Simulation summary

Q: What does LDA (VWN) give for RhCo3Ni2Al6 (space group I4/mmm)?
A: The total magnetic moment per atom is 0.00 μB per atom.

Task: estimate the WC result for LiKSe (space group #129) (remark: doubtful: it includes the strain energy of another functional's geometry).
Answer: formation energy -1.33 eV atom⁻¹